According to r2SCAN meta-GGA, rhombohedral V₃PdN (space group R3̄m, no. 166) has a near-Fermi-level density of states (DOS, window half-width ≈ 0.4 eV) of 0.946 states/eV per atom.

According to DSH, P substituting for N (site 1 of 4) in GeSiN2O (space group Pc) (1 in 16) has a calculated widest band gap in the vicinity of the Fermi level of 4.381 eV and a calculated occupied-unoccupied gap of 4.381 eV.

At the rev-vdW-DF2 level, a Sn atom occupying a Ge lattice site (Sn_Ge) (site 2 of 3) in monoclinic BaSrGe₃ (space group C2/c, no. 15) (1 out of 18) (remark: doubtful: it includes the strain energy of another functional's geometry) shows a substitution energy of 0.10 eV.

According to SevenNet-l3i5 (machine-learned potential), trigonal PdPtGe (space group P3m1, no. 156) (remark: doubtful: it relaxed to a cell whose proportions differ from the given one's by over 8%) has a ΔHf of -0.41 eV/atom.

According to r2SCAN meta-GGA, a neutral Sr vacancy in Sr2Ir4ZnSn3 (space group P-4m2) (30-atom cell, from the pure elements) has a formation energy of 3.82 eV.

According to r2SCAN+rVV10, a sheet of ZrTeS4 (space group P2/m) (3 layers) has an ionization potential (IP) of 6.14 eV.

At the r2SCAN meta-GGA level, cubic VMo₃ (space group Fm3̄m, no. 225) shows a near-Fermi-level density of states (DOS, window half-width ≈ 0.4 eV) of 0.515 states/eV per atom.

According to r2SCAN meta-GGA, the (100) surface of Al3PAs2 (space group I-4m2) (7.9 Å film) has a calculated bandgap energy of 1.47 eV.

According to vdW-DF2, a Cd atom occupying a Hg lattice site (Cd_Hg) in monoclinic CuHgF₅ (space group C2/m, no. 12) (1 out of 4) (remark: doubtful: it includes the strain energy of another functional's geometry) has a substitution energy of -2.60 eV.

According to N12, the (010) surface of Sn2GeSi (space group Pm) (14.8 Å film, hydrogen-capped) has a calculated minimum vertical band gap of 0.646 eV.

At the WC level, a (0 1 0) slab of monoclinic ZnBi₂F₈ (space group C2/m, no. 12) (film thickness 7.3 Å) (remark: doubtful: it includes the strain energy of another functional's geometry) shows a surface formation energy of 0.47 J m⁻².

At the PBEsol+SOC level, the (11-20) surface of SrPuO4 (space group R-3m) (5.8 Å film) (remark: doubtful: differences from other cells or methods may come from unequal k-meshes, smearings or other settings) shows a magnetic moment of 0.27 Bohr magnetons per atom.

At the MS-PBEl level, orthorhombic AuSb (space group Pnma, no. 62) shows a calculated bandgap energy of 0.00 eV.

At the r2SCAN meta-GGA level, a Ge atom occupying a Bi lattice site (Ge_Bi) (site 2 of 2) in orthorhombic Ca₂Bi₂O₇ (space group Imma, no. 74) (1 out of 8) shows a unit-cell parameter a of 7.553 Å, a cell parameter along the b axis of 10.54 Å, a length of lattice vector c of 7.596 Å, a mean dopant-site bond length (CN = 6) of 1.886 Å and a change in average atomic volume of -2.742 %.

According to B3PW91, a Ge atom occupying a S lattice site (Ge_S) (site 1 of 2) in 4H-ZnS (1 out of 16) has a calculated occupied-unoccupied gap of 0.000 eV.

According to PET-OMat-S (machine-learned potential), the neutral Pd vacancy (V_Pd) (14-fold site) in monoclinic LaPd₈Cu₄ (space group C2/m, no. 12) (vs. pure elements, 26 atoms/cell) has a formation energy of 1.27 eV.

According to r2SCAN+SOC, neutral antisite Ta on the Nb sublattice (Ta_Nb) in triclinic Ti₂Ta₄Nb (space group P1̄, no. 2) (supercell of 35 atoms) has a near-Fermi-level density of states (DOS, window half-width ≈ 0.4 eV) of 1.324 states/eV per atom.

At the MS-PBEl level, fcc Ir (space group Fm-3m) shows a near-Fermi-level density of states (DOS, window half-width ≈ 0.4 eV) of 0.918 states/eV per atom.

At the HSE06 hybrid DFT level, MoPdSe4 (space group P21/c) (remark: doubtful: a missing or small moment may come from starting with too little spin, or none) shows a near-Fermi-level density of states (DOS, window half-width ≈ 0.4 eV) of 0.434 states/eV per atom.

According to HSE06 hybrid DFT, a N atom occupying an O lattice site (N_O) (next to 1 Ti and 2 W) in tetragonal HfWTi₂O₈ (space group P4̄m2, no. 115) (3.12% N-doped) has a near-Fermi-level density of states (DOS, window half-width ≈ 0.4 eV) of 0.129 states/eV per atom.

At the r2SCAN-L level, tetragonal TiV₂N (space group P4/nmm, no. 129) (remark: doubtful: it includes the strain energy of another functional's geometry) shows a ΔHf of -0.96 eV/atom.

At the BEEF-vdW level, a (112̄0) slab of trigonal TiTa₂Mo₆ (space group P3̄1m, no. 162) (film thickness 7.7 Å) (remark: doubtful: it includes the strain energy of another functional's geometry) shows a surface formation energy of 2.99 J m⁻².

According to r2SCAN meta-GGA, tetragonal RhCo₄Al₅ (space group P4/mmm, no. 123) has a near-Fermi-level density of states (DOS, window half-width ≈ 0.4 eV) of 0.435 states/eV per atom.

At the rev-vdW-DF2 level, a (101̄0)-cut slab of Ca₂MgRh₃ (~10 Å thick, indexed on the ordered crystal's axes) shows a near-Fermi-level density of states (DOS, window half-width ≈ 0.2 eV) of 0.829 states/eV per atom.